DFT (LDA) gives AlB3As4 (P-6m2, #187) a m_e* of 0.31 m_e.
DFT-r2SCAN gives Ge2Ga2O5 (P-3m1) a m_e* of 0.90 m_e.
r²SCAN+D3(BJ) gives BiAsSe2Te (R3m, #160) (remark: doubtful) a m_e* of 0.14 m_e.
DFT-r2SCAN gives half-Heusler HfPtSn a m_e* of 0.75 m_e.
DFT-r2SCAN gives BaSrZr2O6 (P4/mmm, #123) (biaxially strained by +3.6% in the (001) plane, cell otherwise fixed) a m_e* of 0.55 m_e.
DFT-PBEsol gives Ga2Si2O7 (Fd-3m, #227) (at a pressure of 6 GPa) a m_e* of 0.29 m_e.
DFT-PBEsol gives Rb4IrAuC4 (P-3m1, #164) a m_e* of 0.25 m_e.
PBE+U gives W3MoO12 (Amm2, #38) (remark: doubtful) a m_e* of 0.25 m_e.
DFT-PBE gives ScHf2TaO8 (I-4, #82) a m_e* of 1.79 m_e.
DFT-PBEsol predicts that BiSi2NbO8 (I-4m2, #119) (uniaxial strain ∥ [001]: +0.75%) has a m_e* of 1.26 m_e.
DFT-PBE gives Al5Sb4Bi (I-4m2, #119) a m_e* of 0.06 m_e.
WC predicts that Ba3SrNb2O9 (P63/mmc) (at 2 GPa) has a m_e* of 1.48 m_e.
DFT (LDA) gives Li2BiNbO6 (R-3, #148) a m_e* of 0.75 m_e.
DFT-PBEsol predicts that otavite (CdCO3) (-0.75% equibiaxial strain in (10-10)) has a m_e* of 0.59 m_e.
DFT-PBEsol gives GaAl2N3 (Immm, #71) (uniaxial strain ∥ [100]: +0.8%) a m_e* of 0.37 m_e.
DFT-r2SCAN predicts that Si2GeO6 (C222, #21) has a m_e* of 0.54 m_e.
DFT-PBEsol predicts that HfZrGe2O8 (I-4m2, #119) has a m_e* of 0.50 m_e.
DFT-r2SCAN gives PbGeSi14 (P-4m2, #115) (remark: doubtful: the gap is so narrow that the bands may be inverted) a m_e* of 0.20 m_e.
AM05 gives CdMnSe2 (Pm, #6) a m_e* of 0.14 m_e.
PW91 gives MgNiO2 (R-3m) a m_e* of 1.88 m_e.
DFT-PBE predicts that Al4PAs3 (R3m) has a m_e* of 0.33 m_e.
DFT (LDA) gives NaBa3BiO6 (R-3c) (-1% uniaxial strain along [1-100]) a m_e* of 0.51 m_e.
DFT-PBEsol gives InGa2PAs2 (I-4m2, #119) a m_e* of 0.03 m_e.
DFT-PBEsol gives Pb4ZnSe5 (I4/mmm, #139) (remark: doubtful: the gap is so narrow that the bands may be inverted) a m_e* of 0.22 m_e.